## La₆RuRh₂Pd (R3)
DFT-r2SCAN results
n(Rh 4d) per atom summed over filled states: 8.4
normalized first moment of the occupied Rh 4d projected density of states about EF: -2.60 eV
n(Pd 4d) per atom summed over filled states: 9.2
normalized first moment of the occupied Pd 4d projected density of states about EF: -3.63 eV

## spinel Lu₂MgSe₄
r2SCAN+rVV10 results
n(Lu 5d) per atom summed over filled states: 1.8
n(Lu 4f) per atom summed over filled states: 14
mean energy of the filled lutetium 4f states measured from the valence band edge: -4.12 eV
n(Se 4p) per atom summed over filled states: 4.9
mean energy of the filled selenium 4p states measured from the valence band edge: -1.96 eV

## TiTaWRh (F-43m)
DFT-r2SCAN results
n(Ti 3d) per atom summed over filled states: 2.8
normalized first moment of the occupied Ti 3d projected density of states about EF: -2.26 eV
n(Ta 5d) per atom summed over filled states: 3.9
normalized first moment of the occupied Ta 5d projected density of states about EF: -2.90 eV
n(W 5d) per atom summed over filled states: 5.3
normalized first moment of the occupied W 5d projected density of states about EF: -2.13 eV

## K2PbUTe4 (P2/m)
r2SCAN+rVV10 results
n(U 5f) per atom summed over filled states: 2.9
mean energy of the filled uranium 5f states measured from the valence band edge: -0.70 eV
n(Te 5s) per atom summed over filled states: 1.7
mean energy of the filled tellurium 5s states measured from the valence band edge: -10.39 eV
n(Te 5p) per atom summed over filled states: 4.6
mean energy of the filled tellurium 5p states measured from the valence band edge: -1.85 eV

## Ru₃Rh (Pmm2)
DFT-r2SCAN results
n(Ru 4d) per atom summed over filled states: 7.1
normalized first moment of the occupied Ru 4d projected density of states about EF: -3.30 eV
n(Rh 4d) per atom summed over filled states: 8.1
normalized first moment of the occupied Rh 4d projected density of states about EF: -3.62 eV

## ZnO (F-43m)
DFT-r2SCAN results
n(Zn 3d) per atom summed over filled states: 9.9
mean energy of the filled zinc 3d states measured from the valence band edge: -4.65 eV
n(O 2p) per atom summed over filled states: 5.4
mean energy of the filled oxygen 2p states measured from the valence band edge: -3.14 eV

## SrZnB₂O₅ (C2)
DFT-r2SCAN results
n(Zn 3d) per atom summed over filled states: 9.9
mean energy of the filled zinc 3d states measured from the valence band edge: -4.30 eV
n(B 2p) per atom summed over filled states: 1.1
mean energy of the filled boron 2p states measured from the valence band edge: -4.84 eV
n(O 2p) per atom summed over filled states: 5.1
mean energy of the filled oxygen 2p states measured from the valence band edge: -3.07 eV

## NH₄InBr₃ (P-1)
r2SCAN+rVV10 results
n(In 5p) per atom summed over filled states: 0.8
mean energy of the filled indium 5p states measured from the valence band edge: -3.11 eV
n(Br 4p) per atom summed over filled states: 5.4
mean energy of the filled bromine 4p states measured from the valence band edge: -2.22 eV

## BaCo₃V₂O₈(OH)₂ (R-3m)
r2SCAN+U results
n(O 2p) per atom summed over filled states: 5.0
mean energy of the filled oxygen 2p states measured from the valence band edge: -3.27 eV
n(H 1s) per atom summed over filled states: 0.3
mean energy of the filled hydrogen 1s states measured from the valence band edge: -7.38 eV

## Y₃Au₄In₇ (C2/m)
DFT-r2SCAN results
n(Y 4d) per atom summed over filled states: 2.0
normalized first moment of the occupied Y 4d projected density of states about EF: -2.29 eV
n(Au 5d) per atom summed over filled states: 9.5
normalized first moment of the occupied Au 5d projected density of states about EF: -5.22 eV
n(In 5s) per atom summed over filled states: 1.1
normalized first moment of the occupied In 5s projected density of states about EF: -6.05 eV

## La₆NiRu₂ (C2/m)
DFT-r2SCAN results
n(La 5d) per atom summed over filled states: 2.1
normalized first moment of the occupied La 5d projected density of states about EF: -1.69 eV
n(La 4f) per atom summed over filled states: 0.2
normalized first moment of the occupied La 4f projected density of states about EF: -1.76 eV
n(Ni 3d) per atom summed over filled states: 8.9
normalized first moment of the occupied Ni 3d projected density of states about EF: -2.13 eV

## Pd₁₂Sn₃Te (P4/mmm)
DFT-r2SCAN results
n(Te 5s) per atom summed over filled states: 1.8
normalized first moment of the occupied Te 5s projected density of states about EF: -12.37 eV
n(Te 5p) per atom summed over filled states: 3.8
normalized first moment of the occupied Te 5p projected density of states about EF: -5.28 eV

## Ba₂Zn₂Ga₂Cr₇Sn₂O₂₂ (P-3m1)
r2SCAN+U results
n(Ba 5p) per atom summed over filled states: 5.9
normalized first moment of the occupied Ba 5p projected density of states about EF: -11.48 eV
n(Zn 3d) per atom summed over filled states: 9.9
normalized first moment of the occupied Zn 3d projected density of states about EF: -5.46 eV
n(Ga 4s) per atom summed over filled states: 0.5
normalized first moment of the occupied Ga 4s projected density of states about EF: -6.50 eV

## Sc2Ru12P7 (P-6)
DFT-r2SCAN results
n(Sc 3d) per atom summed over filled states: 1.8
normalized first moment of the occupied Sc 3d projected density of states about EF: -2.15 eV
n(Ru 4d) per atom summed over filled states: 7.3
normalized first moment of the occupied Ru 4d projected density of states about EF: -2.79 eV
n(P 3p) per atom summed over filled states: 3.4
normalized first moment of the occupied P 3p projected density of states about EF: -5.29 eV

## KCoPO₄·H₂O (Pc)
r2SCAN+U results
n(P 3p) per atom summed over filled states: 1.1
mean energy of the filled phosphorus 3p states measured from the valence band edge: -5.46 eV
n(O 2p) per atom summed over filled states: 5.1
mean energy of the filled oxygen 2p states measured from the valence band edge: -3.63 eV

## MnH₂C₆O₄S (C2/c)
r2SCAN+rVV10 results
n(O 2p) per atom summed over filled states: 4.8
mean energy of the filled oxygen 2p states measured from the valence band edge: -4.93 eV
n(S 3p) per atom summed over filled states: 3.8
mean energy of the filled sulfur 3p states measured from the valence band edge: -4.73 eV